First-principles data

| formula | functional | remark | result |
|---|---|---|---|
| I4/mmm Ba2ZrS4(001) on Fd-3m C(110), fit 2 | r²SCAN+rVV10 | - | shortest film–substrate distance 1.87 Å |
| Cmcm BaPd(010) on F-43m CdSe(110) | r²SCAN+rVV10 | this method failed a lab check: work of separation | W_sep 1.17 J m-2 |